Calculated properties

Crystal  Space group  measured  Method  Result
Y4Rh3Ge (yttrium rhodium germanide)  Pmm2, #25  -  DFT-r2SCAN  Y-4d N(E_F) per eV per Y atom 0.42; Rh-4d N(E_F) per eV per Rh atom 0.30; Ge-4s N(E_F) per eV per Ge atom 0.016; Ge-4p N(E_F) per eV per Ge atom 0.68
ScIrZn  Cmcm  -  DFT-r2SCAN  colour parameter L* 76; a* (CIELAB colour) 1; CIELAB b* 10; CIELAB chroma C* 10
CeNiGa  Pnma  -  DFT-r2SCAN  density of states at the Fermi level 1.18 per eV per atom
stannite-type SnMnCu2Se4  -  -  DFT-r2SCAN  mean Cu Bader volume 15.4 Å³; mean Mn Bader volume 15.5 Å³; mean Sn Bader volume 21.9 Å³; mean Se Bader volume 30.3 Å³
KMg3C4O12  R32, #155  -  DFT-r2SCAN  E_form -2.0 eV/atom
ScRuCuGa intermetallic  F-43m, #216  -  DFT-r2SCAN  volume-normalised absorption cross-section of a small spherical particle in water over 400–700 nm 16 μm²/μm³; volume-normalised absorption cross-section of a small spherical particle in water over 700–1350 nm 8.0 μm²/μm³
Ti5N3H2  R-3m  -  DFT-r2SCAN  mean Ti Bader volume 9.4 Å³; mean N Bader volume 11.2 Å³; mean H Bader volume 6.7 Å³
BaFe2CmO5  P4/mmm, #123  -  r2SCAN+U  V/N 13 Å3/atom
Ba2YF8 (barium yttrium fluoride)  C2/m, #12  -  DFT-r2SCAN  density of states at the Fermi level 0.73 per eV per atom
chalconatronite (Na2Cu(CO3)2·3H2O)  -  density 2.27 g/cm³ (chalconatronite, measured specific gravity)  r2SCAN+U+rVV10  distance to the convex hull 8 meV atom⁻¹; ρ_calc 2.41 g/cc
La2MgGe2 (lanthanum magnesium germanide)  P4/mbm, #127  -  DFT-r2SCAN  E_form -0.9 eV/atom
Ti4SnC2Bi  P-6m2, #187  -  DFT-r2SCAN  optical reflectivity R at 450 nm 43 %; optical reflectivity R at 550 nm 49 %; optical reflectivity R at 633 nm 50 %; optical reflectivity R at 650 nm 50 %